Q: What does r2SCAN meta-GGA give for an In atom (bonded to 6 O; 3.82 Å from the defect) at interstitial H (charge +1; as a hydroxyl; nearest metals Ga at 2.6 Å, In at 2.6 Å, In at 2.8 Å, In at 3.0 Å and In at 3.3 Å) in a-In–Ga–Zn–O with cation ratio In:Ga:Zn = 4:1:1 (remark: not checked against measurements; a learned potential made the glass; the structure isn't a minimum in HSE06; includes a lasting rearrangement of the glass; without the cell's charged background, about 0.2 eV higher per unit of positive charge; with the core hole its sign may differ)?
A: The In 1s XPS binding energy shift (initial-state approximation) referenced to the mean of all In sites in the defect-free film is -0.04 eV and the change in the atom's initial-state In 1s binding energy on introducing the defect is 0.04 eV.

Q: What does r2SCAN meta-GGA give for an In atom (bonded to 5 O; 3.53 Å from the defect) at an O vacancy (charge +2; the missing O was bonded to 3 In and 1 Zn; nearest metals In at 2.5 Å, In at 2.6 Å, Zn at 2.7 Å, In at 2.9 Å and In at 3.4 Å) in amorphous In-Ga-Zn oxide (In:Ga:Zn = 3:1:1) (remark: not checked against measurements; a learned potential made the glass; without the cell's charged background, about 0.2 eV higher per unit of positive charge; with the core hole its sign may differ)?
A: The In 1s XPS binding energy shift (initial-state approximation) referenced to the mean of all In sites in the defect-free film is 0.29 eV and the change in the atom's initial-state In 1s binding energy on introducing the defect is 0.35 eV.

Task: estimate the r2SCAN meta-GGA result for an In atom (bonded to 5 O; 3.78 Å from the defect) at an O vacancy (charge 0; the missing O was bonded to 1 In and 2 Ga; nearest metals Ga at 1.5 Å, Ga at 1.7 Å, In at 2.7 Å, Ga at 3.3 Å and Zn at 3.6 Å) in a-In–Ga–Zn–O with cation ratio In:Ga:Zn = 3:2:1 (remark: not checked against measurements; a learned potential made the glass; with the core hole its sign may differ).
Answer: In 1s XPS binding energy shift (initial-state approximation) referenced to the mean of all In sites in the defect-free film 0.42 eV and change in the atom's initial-state In 1s binding energy on introducing the defect -0.17 eV